Relaxed structures from a DFT study of Sn on Zn's site at the perfect basal screw dislocation in ZnO (P63mc)

They can include metastable forms and reference structures, such as a clean host or a free molecule. Learned potentials proposed many of the starting structures, and made any amorphous part.

The defect in the dipole's cell (O288SnZn287, charge -2), relaxed in r2SCAN:
576
Lattice="16.8602 -15.5683 1.6174 16.7856 15.5684 -1.618 0 0 12.941" pbc="T T T"
O 23.565 7.504 -0.708
Zn 10.487 8.083 -0.649
O 12.353 7.472 -0.463
Zn 21.703 8.121 -0.488
O 21.715 10.093 -0.473
Zn 12.355 10.683 -0.477
O 21.708 4.892 -0.387
Zn 12.359 5.496 -0.39
O 17.971 7.482 -0.385
Zn 16.1 8.101 -0.378
O 16.104 10.075 -0.386
Zn 17.971 10.702 -0.382
O 16.106 4.882 -0.296
Zn 17.969 5.509 -0.292
O 17.966 12.675 -0.305
Zn 16.096 13.292 -0.298
O 12.337 2.28 -0.177
Zn 21.675 2.926 -0.175
O 17.957 2.287 -0.114
Zn 16.09 2.91 -0.115
O 16.135 -0.302 0.141
Zn 18 0.32 0.143
O 21.757 -0.3 0.217
Zn 12.38 0.32 0.201
O 26.476 2.224 0.185
O 3.933 2.288 0.208
Zn 30.117 2.901 0.166
O 17.996 -2.894 0.317
Zn 16.126 -2.274 0.306
O 12.386 -2.902 0.386
Zn 21.74 -2.286 0.416
O 10.536 -0.3 0.415
Zn 23.611 0.263 0.38
Zn 7.714 2.865 0.461
O 23.61 -2.878 0.626
Zn 10.528 -2.263 0.582
O 7.713 4.844 0.591
Zn 26.422 5.522 0.568
O 10.528 -5.487 0.667
Zn 23.616 -4.863 0.663
O 27.352 -5.505 0.947
Zn 24.512 8.089 0.926
Zn 6.796 -4.853 0.96
O 6.788 -2.877 1.006
Zn 27.348 -2.279 1.05
O 24.513 4.985 0.961
Zn 9.547 5.472 1.011
O 9.545 7.454 0.97
O 20.774 7.49 1.131
O 13.299 10.066 1.137
Zn 20.776 10.708 1.148
O 29.209 -2.911 1.236
Zn 4.928 -2.268 1.22
O 27.341 -0.313 1.22
O 13.303 4.877 1.226
Zn 20.771 5.519 1.237
O 15.165 7.478 1.239
Zn 13.294 8.09 1.154
Zn 18.904 8.107 1.233
O 18.91 10.081 1.235
Zn 15.164 10.692 1.233
Zn 6.781 0.356 1.286
O 9.487 2.248 1.259
Sn 24.663 2.877 1.281
O 18.91 4.888 1.325
Zn 15.166 5.503 1.321
O 15.16 12.666 1.317
Zn 18.904 13.299 1.314
O 4.937 -0.297 1.43
Zn 29.194 0.3 1.42
O 20.748 2.287 1.446
Zn 13.283 2.909 1.442
O 32.961 -0.305 1.482
Zn 1.182 0.323 1.49
O 15.15 2.287 1.501
Zn 18.883 2.915 1.505
O 15.196 -13.287 1.739
Zn 18.937 -12.652 1.749
O 13.33 -0.305 1.821
O 18.944 -0.301 1.763
Zn 15.19 0.319 1.756
Zn 20.81 0.332 1.836
O 29.18 2.267 1.796
Zn 4.88 2.917 1.827
O 18.944 -10.679 1.916
Zn 15.206 -10.067 1.914
O 15.19 -2.898 1.925
Zn 18.934 -2.275 1.934
O 13.339 -10.698 1.999
Zn 20.812 -10.058 2.003
O 15.195 -8.093 1.997
Zn 18.939 -7.471 2.006
O 18.936 -5.495 2.006
Zn 15.195 -4.871 2.006
O 20.795 -2.915 2.024
Zn 13.322 -2.274 2.002
Zn 9.546 0.336 2.022
Zn 27.346 2.869 1.991
O 20.807 -8.083 2.106
Zn 13.33 -7.469 2.081
O 13.329 -5.497 2.098
Zn 20.806 -4.891 2.093
O 24.58 -0.297 2.064
O 6.709 2.253 2.053
O 9.572 -2.891 2.202
O 27.326 4.848 2.196
Zn 6.761 5.472 2.213
O 9.591 -8.084 2.251
Zn 24.551 -7.485 2.301
O 24.552 -5.502 2.281
Zn 9.585 -4.866 2.286
Zn 24.558 -2.276 2.253
O 7.731 -5.499 2.576
Zn 26.409 -4.886 2.57
Zn 7.742 -2.246 2.63
O 10.507 4.858 2.628
O 23.57 7.476 2.554
Zn 10.487 8.077 2.587
O 26.393 -2.909 2.66
Zn 23.562 5.516 2.669
O 3.985 -2.887 2.836
Zn 12.36 5.494 2.845
O 12.355 7.47 2.772
Zn 21.71 8.111 2.753
O 16.105 10.075 2.849
O 21.718 10.084 2.763
Zn 12.357 10.676 2.758
Zn 30.15 -2.286 2.857
O 7.789 -0.276 2.863
Zn 26.357 0.306 2.864
Zn 10.482 2.895 2.876
O 16.105 4.882 2.939
O 21.706 4.89 2.859
Zn 17.968 5.51 2.943
O 17.971 7.484 2.85
Zn 16.1 8.1 2.857
Zn 17.972 10.7 2.854
O 17.968 12.673 2.93
Zn 16.098 13.29 2.936
O 30.155 -0.314 3.03
O 2.127 -0.299 3.104
Zn 3.992 0.337 3.055
Zn 32.018 0.311 3.102
O 23.359 2.145 3.083
O 12.338 2.279 3.058
O 17.949 2.287 3.123
Zn 16.082 2.911 3.12
Zn 21.6 2.925 3.118
O 17.999 -13.28 3.365
Zn 16.136 -12.661 3.355
O 16.131 -0.303 3.376
Zn 12.38 0.319 3.435
Zn 17.998 0.319 3.379
O 3.935 2.287 3.442
Zn 30.127 2.902 3.413
O 16.139 -10.689 3.532
Zn 18.006 -10.062 3.533
Zn 16.125 -2.275 3.541
O 21.698 -0.358 3.462
O 21.751 -10.678 3.62
Zn 12.403 -10.074 3.618
O 18 -8.088 3.625
Zn 16.132 -7.468 3.614
O 16.131 -5.495 3.624
Zn 18 -4.874 3.623
O 12.385 -2.906 3.62
O 17.994 -2.899 3.551
O 10.536 -0.302 3.649
O 26.329 2.213 3.65
O 12.386 -8.1 3.695
Zn 21.754 -7.479 3.724
O 21.75 -5.498 3.716
Zn 12.388 -4.876 3.714
Zn 21.724 -2.32 3.654
Zn 23.547 0.269 3.677
Zn 7.715 2.864 3.696
Zn 10.527 -2.264 3.815
O 7.713 4.843 3.826
Zn 26.372 5.459 3.828
O 23.611 -8.114 3.921
Zn 10.524 -7.473 3.884
O 10.525 -5.499 3.908
Zn 23.614 -4.878 3.903
O 23.599 -2.897 3.874
O 27.354 -5.512 4.183
Zn 6.797 -4.857 4.194
O 6.79 -2.881 4.241
Zn 9.548 5.47 4.247
O 9.546 7.451 4.206
Zn 24.521 8.096 4.174
Zn 27.355 -2.294 4.283
O 24.535 4.822 4.255
O 27.366 -0.333 4.45
O 20.773 7.485 4.37
Zn 13.295 8.089 4.391
O 13.301 10.064 4.374
Zn 20.779 10.701 4.385
O 29.216 -2.919 4.471
Zn 4.929 -2.27 4.457
Zn 6.782 0.356 4.521
O 9.488 2.247 4.493
Zn 24.529 2.837 4.491
O 13.303 4.876 4.462
Zn 20.766 5.515 4.486
O 15.165 7.477 4.475
Zn 18.905 8.105 4.47
O 18.911 10.079 4.47
Zn 15.165 10.69 4.468
Zn 18.907 13.296 4.549
O 18.902 4.89 4.563
Zn 15.166 5.503 4.557
O 15.164 12.664 4.552
O 4.938 -0.298 4.665
O 32.966 -0.307 4.714
Zn 1.187 0.321 4.725
Zn 29.207 0.305 4.654
O 15.147 2.287 4.739
O 20.685 2.27 4.733
Zn 13.281 2.908 4.678
Zn 18.845 2.92 4.761
O 15.2 -13.288 4.974
Zn 18.939 -12.653 4.982
O 18.918 -0.313 5.007
Zn 15.188 0.318 4.992
O 29.182 2.267 5.029
O 18.944 -10.68 5.15
Zn 15.205 -10.066 5.149
O 13.328 -0.306 5.057
Zn 20.782 0.317 5.069
Zn 4.882 2.917 5.061
O 13.339 -10.698 5.236
Zn 20.812 -10.06 5.238
O 15.195 -8.093 5.232
Zn 18.938 -7.471 5.241
O 18.934 -5.495 5.243
Zn 15.193 -4.873 5.24
O 15.189 -2.901 5.159
Zn 13.32 -2.275 5.236
Zn 18.926 -2.283 5.172
Zn 27.332 2.892 5.226
O 20.806 -8.085 5.343
Zn 13.328 -7.473 5.312
O 13.328 -5.501 5.332
Zn 20.805 -4.891 5.337
O 20.789 -2.915 5.282
O 24.61 -0.314 5.289
Zn 9.547 0.336 5.256
O 6.71 2.253 5.288
O 9.573 -2.89 5.437
O 27.334 4.856 5.448
Zn 6.762 5.471 5.449
O 9.58 -8.128 5.491
Zn 24.552 -7.49 5.538
O 24.555 -5.509 5.52
Zn 9.586 -4.862 5.522
Zn 24.565 -2.285 5.487
O 7.733 -5.498 5.813
Zn 26.412 -4.891 5.806
O 23.576 7.445 5.782
Zn 10.488 8.077 5.823
O 26.4 -2.916 5.896
Zn 7.741 -2.245 5.865
O 10.506 4.857 5.865
Zn 23.586 5.465 5.877
O 12.355 7.469 6.008
Zn 21.722 8.097 5.987
O 21.722 10.073 5.999
Zn 12.357 10.679 5.993
O 3.988 -2.893 6.072
Zn 30.155 -2.287 6.089
O 7.789 -0.276 6.098
Zn 26.375 0.327 6.065
O 23.523 2.234 6.14
Zn 10.481 2.895 6.113
O 21.718 4.877 6.092
Zn 12.36 5.494 6.081
O 17.97 7.483 6.088
Zn 16.099 8.1 6.093
O 16.106 10.074 6.084
Zn 17.973 10.698 6.09
O 16.102 4.884 6.176
Zn 17.965 5.511 6.184
O 17.971 12.672 6.166
Zn 16.102 13.289 6.17
O 2.131 -0.301 6.338
O 30.167 -0.317 6.261
Zn 3.995 0.337 6.29
Zn 32.027 0.312 6.335
O 12.337 2.28 6.294
Zn 21.692 2.901 6.304
O 17.931 2.284 6.38
Zn 16.07 2.913 6.364
O 18.005 -13.281 6.6
Zn 16.143 -12.659 6.587
O 16.122 -0.306 6.615
Zn 17.987 0.317 6.622
Zn 30.136 2.908 6.634
O 21.75 -0.314 6.687
Zn 12.38 0.319 6.671
O 3.939 2.287 6.677
O 16.142 -10.688 6.765
Zn 18.009 -10.06 6.768
Zn 16.133 -7.467 6.848
O 17.99 -2.899 6.793
Zn 16.121 -2.277 6.777
O 26.311 2.24 6.826
O 21.752 -10.678 6.855
Zn 12.403 -10.069 6.854
O 12.387 -8.097 6.93
O 18.001 -8.086 6.862
O 16.13 -5.494 6.859
Zn 12.386 -4.879 6.947
Zn 17.999 -4.873 6.86
O 12.384 -2.908 6.855
Zn 21.742 -2.287 6.885
O 10.536 -0.301 6.884
Zn 23.595 0.335 6.855
Zn 7.714 2.865 6.933
Zn 21.755 -7.48 6.96
O 21.753 -5.501 6.954
Zn 10.522 -7.482 7.108
O 10.524 -5.506 7.139
Zn 23.615 -4.877 7.138
O 23.603 -2.897 7.109
Zn 10.528 -2.262 7.05
O 7.713 4.843 7.063
Zn 26.376 5.481 7.063
O 23.612 -8.115 7.158
O 27.356 -5.513 7.42
Zn 6.795 -4.854 7.43
O 9.546 7.452 7.443
Zn 24.515 8.094 7.397
O 6.789 -2.879 7.476
Zn 27.358 -2.28 7.508
O 24.547 4.838 7.498
Zn 9.548 5.471 7.483
O 20.775 7.479 7.602
Zn 13.294 8.09 7.626
O 13.301 10.066 7.608
Zn 20.779 10.7 7.615
O 29.216 -2.915 7.705
Zn 4.928 -2.269 7.692
O 27.374 -0.314 7.662
O 9.487 2.248 7.73
Zn 24.555 2.86 7.685
O 13.301 4.877 7.699
Zn 20.776 5.506 7.708
O 15.164 7.478 7.711
Zn 18.909 8.103 7.705
O 18.912 10.078 7.706
Zn 15.166 10.691 7.703
Zn 6.781 0.357 7.757
O 18.911 4.885 7.797
Zn 15.163 5.504 7.794
O 15.166 12.665 7.787
Zn 18.906 13.296 7.786
O 4.937 -0.298 7.902
O 32.973 -0.308 7.948
Zn 29.22 0.308 7.88
O 20.747 2.279 7.93
Zn 13.277 2.909 7.917
Zn 1.193 0.321 7.959
O 15.142 2.286 7.982
Zn 18.89 2.912 7.98
O 15.209 -13.288 8.206
Zn 18.944 -12.651 8.215
O 18.941 -0.305 8.237
Zn 15.184 0.318 8.231
O 29.185 2.272 8.247
O 13.325 -0.307 8.293
Zn 20.805 0.326 8.296
Zn 4.88 2.918 8.298
O 18.948 -10.678 8.384
Zn 15.211 -10.062 8.383
O 15.188 -2.899 8.397
Zn 18.934 -2.279 8.405
Zn 27.34 2.907 8.4
O 13.346 -10.694 8.468
Zn 20.815 -10.058 8.474
O 15.197 -8.089 8.468
Zn 13.33 -7.469 8.544
Zn 18.942 -7.465 8.476
O 18.941 -5.489 8.478
Zn 15.194 -4.872 8.476
O 20.8 -2.899 8.508
Zn 13.319 -2.275 8.47
O 24.617 -0.291 8.498
Zn 9.547 0.337 8.492
O 6.709 2.254 8.524
O 20.808 -8.083 8.58
O 13.329 -5.497 8.566
Zn 20.81 -4.877 8.568
O 9.581 -8.112 8.727
O 9.573 -2.89 8.671
Zn 24.568 -2.266 8.709
O 27.343 4.865 8.676
Zn 6.762 5.475 8.684
Zn 24.553 -7.487 8.774
O 24.558 -5.505 8.755
Zn 9.585 -4.863 8.752
O 7.732 -5.498 9.045
Zn 26.413 -4.882 9.037
O 23.575 7.462 9.014
O 26.401 -2.904 9.121
Zn 7.743 -2.243 9.099
O 10.506 4.858 9.101
Zn 23.582 5.486 9.093
Zn 10.487 8.084 9.058
O 12.354 7.473 9.244
Zn 21.717 8.103 9.219
O 21.721 10.078 9.233
Zn 12.359 10.68 9.228
O 3.986 -2.894 9.306
Zn 30.158 -2.286 9.321
O 7.789 -0.274 9.333
Zn 26.387 0.332 9.276
O 23.531 2.239 9.324
O 21.721 4.886 9.329
Zn 12.359 5.497 9.317
O 17.969 7.481 9.32
Zn 16.1 8.1 9.328
O 16.104 10.075 9.321
Zn 17.971 10.701 9.323
Zn 10.479 2.896 9.35
O 16.104 4.881 9.409
Zn 17.967 5.507 9.412
O 17.966 12.674 9.401
Zn 16.097 13.291 9.408
O 30.174 -0.316 9.489
Zn 3.992 0.339 9.526
O 12.335 2.28 9.532
Zn 21.702 2.915 9.53
O 2.128 -0.301 9.578
Zn 32.035 0.314 9.567
O 17.956 2.285 9.599
Zn 16.089 2.91 9.593
O 18.014 -13.282 9.832
Zn 16.156 -12.655 9.816
O 16.133 -0.303 9.848
Zn 30.159 2.917 9.841
O 21.761 -0.306 9.92
Zn 12.379 0.32 9.907
Zn 17.998 0.318 9.85
O 3.935 2.288 9.914
O 16.149 -10.684 9.998
Zn 18.015 -10.056 10.002
O 17.995 -2.894 10.025
Zn 16.125 -2.275 10.011
O 26.328 2.253 10
O 21.752 -10.677 10.091
Zn 12.411 -10.06 10.084
O 18.004 -8.082 10.096
Zn 16.136 -7.464 10.083
O 16.134 -5.49 10.094
Zn 18.002 -4.869 10.095
O 12.385 -2.903 10.091
Zn 21.748 -2.282 10.118
O 10.535 -0.3 10.119
Zn 23.607 0.337 10.069
O 12.39 -8.089 10.164
Zn 21.756 -7.472 10.195
O 21.756 -5.492 10.186
Zn 12.39 -4.874 10.182
Zn 7.714 2.866 10.168
Zn 10.527 -7.467 10.338
O 23.612 -2.885 10.335
Zn 10.528 -2.261 10.284
O 7.713 4.844 10.297
Zn 26.381 5.504 10.282
O 23.612 -8.111 10.394
O 10.527 -5.494 10.373
Zn 23.618 -4.868 10.369
Zn 24.519 8.12 10.62
O 27.355 -5.504 10.654
Zn 6.794 -4.848 10.659
O 6.788 -2.874 10.709
Zn 27.364 -2.285 10.735
O 24.549 4.856 10.714
Zn 9.547 5.474 10.718
O 9.545 7.455 10.677
Zn 24.588 2.886 10.84
O 20.77 7.487 10.835
O 13.299 10.067 10.845
Zn 20.777 10.707 10.847
O 29.221 -2.914 10.938
Zn 4.927 -2.266 10.925
O 27.385 -0.318 10.873
O 13.303 4.877 10.933
Zn 20.761 5.516 10.934
O 15.164 7.478 10.945
Zn 13.294 8.092 10.861
Zn 18.902 8.108 10.937
O 18.91 10.081 10.94
Zn 15.164 10.693 10.939
Zn 6.781 0.357 10.992
O 9.486 2.248 10.966
O 18.905 4.883 11.03
Zn 15.166 5.502 11.028
O 15.158 12.668 11.024
Zn 18.904 13.299 11.021
O 4.937 -0.295 11.137
Zn 29.231 0.311 11.107
Zn 13.284 2.909 11.149
O 32.962 -0.305 11.191
Zn 1.184 0.323 11.197
O 15.15 2.287 11.21
O 20.761 2.281 11.154
Zn 18.895 2.911 11.21
O 15.226 -13.287 11.432
Zn 18.939 -12.651 11.456
O 13.329 -0.305 11.528
O 18.947 -0.302 11.47
Zn 15.19 0.319 11.464
Zn 20.809 0.325 11.525
O 29.236 2.273 11.455
Zn 4.879 2.918 11.534
O 18.946 -10.678 11.621
Zn 15.221 -10.059 11.616
O 15.19 -2.897 11.631
Zn 18.935 -2.277 11.64
Zn 27.403 2.929 11.55
O 13.355 -10.686 11.696
Zn 20.813 -10.056 11.709
O 15.201 -8.086 11.702
Zn 18.941 -7.463 11.713
O 18.942 -5.487 11.714
Zn 15.197 -4.869 11.711
O 20.804 -2.894 11.739
Zn 13.321 -2.273 11.706
O 24.617 -0.279 11.732
Zn 9.546 0.336 11.728
O 20.807 -8.082 11.812
Zn 13.335 -7.464 11.779
O 13.331 -5.493 11.802
Zn 20.811 -4.874 11.802
O 6.708 2.254 11.759
O 9.573 -2.882 11.906
Zn 24.573 -2.267 11.939
O 27.35 4.883 11.888
Zn 6.761 5.474 11.918
O 9.583 -8.093 11.957
Zn 24.553 -7.48 12.008
O 24.558 -5.497 11.989
Zn 9.589 -4.854 11.987
O 7.734 -5.478 12.277
Zn 26.414 -4.874 12.273
Zn 7.741 -2.245 12.335
O 10.506 4.858 12.334
Zn 23.543 5.539 12.267
O 26.406 -2.893 12.356
O 3.985 -2.888 12.54
Zn 26.425 0.309 12.494
Zn 30.149 -2.284 12.562
O 7.789 -0.275 12.569
O 23.56 2.296 12.558
Zn 10.482 2.896 12.583
O 30.149 -0.312 12.739
O 2.126 -0.299 12.812
Zn 3.991 0.339 12.762
Zn 32.015 0.314 12.809
O 18.002 -13.28 13.072
Zn 16.138 -12.66 13.064
O 16.142 -10.688 13.238
Zn 18.009 -10.06 13.238
O 21.751 -10.677 13.326
Zn 12.426 -10.055 13.315
O 18.001 -8.086 13.329
Zn 16.134 -7.465 13.322
O 16.133 -5.491 13.331
Zn 18.001 -4.869 13.33
O 12.395 -8.085 13.398
Zn 21.756 -7.475 13.428
O 21.757 -5.495 13.417
Zn 12.393 -4.872 13.419
O 23.612 -8.112 13.626
Zn 10.532 -7.459 13.571
